First-principles data

formula, case, method, remark, thermodynamically stable charge state for E_F at the InP valence band maximum [e], lowest-energy charge state with the Fermi level at the InP CBM [e]
substitutional In on the P site near the In-terminated InP(001) surface covered with Al2O3, "4.7 Å into the InP from interface 2, the lower cation-terminated (001) face of InP against Al2O3, at a site bonded to 4 In", HISS, one site in one model; shallow levels aren't counted; includes a wider rearrangement of the stack, 4, -2